Computed values

B2 LuIr in Pm-3m
functional: r2SCAN
total magnetic moment per atom: 0.0 μ_B/atom

Fe₂MnCoO₆ in R3
functional: r2SCAN
remark: the magnetic order is undecided
total magnetic moment per atom: 0.0 μ_B/atom

silver tetrachlorogallate (AgGaCl₄) in P1̄
functional: rev-vdW-DF2
total magnetic moment per atom: 0.0 μ_B/atom

Mo₂RbF₆ in I4̄m2
functional: r2SCAN+U
total magnetic moment per atom: 0.0 μ_B/atom

KCu2VSe4 in Ama2
functional: r2SCAN+rVV10
total magnetic moment per atom: 0.0 μ_B/atom

Cs2GeRnF6 in I4/mmm
functional: r2SCAN+rVV10
total magnetic moment per atom: 0.0 μ_B/atom

TaTeCl in P31m
functional: r2SCAN+rVV10
total magnetic moment per atom: 0.0 μ_B/atom

NbEr₉Ba₂₀O₃₆ in P3̄
functional: r2SCAN
remark: 4f moments left out
total magnetic moment per atom: 0.0 μ_B/atom

In₂RbSbO₆ in C2/m
functional: r2SCAN
total magnetic moment per atom: 0.0 μ_B/atom

AuLuSe₂ in R3̄m
functional: r2SCAN+rVV10
total magnetic moment per atom: 0.0 μ_B/atom

BeFeMgH₆ in I4̄
functional: r2SCAN
total magnetic moment per atom: 0.0 μ_B/atom

Ca2Fe2O7 in Fd-3m
functional: r2SCAN+U
total magnetic moment per atom: 0.5 μ_B/atom

CuMoF4 in I41md
functional: r2SCAN+U
total magnetic moment per atom: 0.0 μ_B/atom

RhTaGe in Pnma
functional: PBEsol
total magnetic moment per atom: 0.0 μ_B/atom

scheelite-type lead molybdate
functional: r2SCAN+rVV10
total magnetic moment per atom: 0.0 μ_B/atom

ordered Cd₀.₅Zn₀.₅Se in I4̄2d
functional: r2SCAN+rVV10
total magnetic moment per atom: 0.0 μ_B/atom

Zr₂BaN₂Se₂ in Immm
functional: r2SCAN
total magnetic moment per atom: 0.0 μ_B/atom

Th₃O₄F₄ in Cmmm
functional: PBE0
total magnetic moment per atom: 0.0 μ_B/atom

SnPtPrLi in Cmc2₁
functional: r2SCAN
remark: 4f moments left out
total magnetic moment per atom: 0.0 μ_B/atom

Mn2SbF in P4/mmm
functional: r2SCAN+rVV10
total magnetic moment per atom: 0.0 μ_B/atom

CrNd₂N₂S in Pmmn
functional: HSE06
remark: 4f moments left out
total magnetic moment per atom: 0.0 μ_B/atom

Cs₂PaO₂F₅ in C2/c
functional: r2SCAN+rVV10
total magnetic moment per atom: 0.0 μ_B/atom

KRuO3 in R-3
functional: HSE06
total magnetic moment per atom: 0.0 μ_B/atom

Ir₂CuNa₂S₅ in R3m
functional: r2SCAN
total magnetic moment per atom: 0.0 μ_B/atom